DFT results

At the rev-vdW-DF2 level, CH3CH(CH3)CH3 adsorbed on Al-terminated γ-TiAl(110) shows a C–C bond length in the adsorbate of 1.53 Å.
At the rev-vdW-DF2 level, Ru(Me-amd)2(CO)2 adsorbed on Ru(0001) precovered with 5.0 O per nm² (1.59 nm² cell, Me-amd: N,N'-dimethylacetamidinate) shows a C–C bond length in the adsorbate of 1.49 Å, a Ru–C bond length in the adsorbate of 2.04 Å and a C–O bond length in the adsorbate of 1.25 Å.
According to rev-vdW-DF2, cyclo[CH2CH2CH2CH2CH2CH2](ads) on Ni(111) has a C–C bond length in the adsorbate of 1.53 Å.
At the rev-vdW-DF2 level, CH3CH2CH3 on the silicon-terminated IrSi(011) surface, Miller index referred to axes b < a < c shows a C–C bond length in the adsorbate of 1.52 Å.
According to rev-vdW-DF2, Mo(C2H5)Cl3(ads) on Mo(110) (remark: a bond is so stretched that an adsorbate may be little more than its pieces) has a C–C bond length in the adsorbate of 1.53 Å and a d_max(Mo-Cl) within the adsorbate of 2.43 Å.
At the rev-vdW-DF2 level, adsorbed Al(N(CH3)2)2[MeC(NMe)2] on the aluminum/cobalt-terminated (110) surface of CoAl (Me-amd: N,N'-dimethylacetamidinate) shows a C–C bond length in the adsorbate of 1.51 Å.